Simulation summary

Calculations on ordered Cd0.5Hg0.5S0.5Te0.5 [R3m] (at 1.5 GPa) with GGA-PBE yield a volume per atom of 30 Å^3/atom.
Calculations on ordered Ba0.5Sr0.5ZrO3 [Amm2] (+1% uniaxial strain along [001], other dimensions held) with SevenNet-l3i5 (machine-learned potential) yield an energy difference ΔE with respect to the unstrained lattice of 1.041 meV atom⁻¹ and a uniaxial stress σ (positive in tension) of 2.177 GPa.